At the ωB97X-D3(BJ) level, an intermediate of the gas-phase ligand exchange between ZrCl4 and Al(N(CH3)2)3 giving Zr(N(CH3)2)Cl3 and Al(N(CH3)2)2Cl (on the singlet surface, new bonds made with the old ones still present) shows a Zr-Cl distance (bond that the reaction breaks) of 2.70 Å, a Zr-Cl Mayer bond order (bond that the reaction breaks) of 0.43, a Al-N distance (bond that the reaction breaks) of 1.89 Å, a Al-N Mayer bond order (bond that the reaction breaks) of 0.69, a Zr-N distance (bond that the reaction forms) of 2.37 Å and a Zr-N Mayer bond order (bond that the reaction forms) of 0.47.